We ran HSE06 on InAlGa4N6 [Cmmm, #65] (+1.6% uniaxial strain along [001], other dimensions held) and found that its calculated minimum vertical band gap is 2.624 eV, its E_strain is 2.652 meV/atom and its σ (uniaxial, tension positive) is 5.267 GPa.
When GaSCl [R3m, #160] is calculated with rev-vdW-DF2, the calculated minimum vertical band gap is 2.409 eV.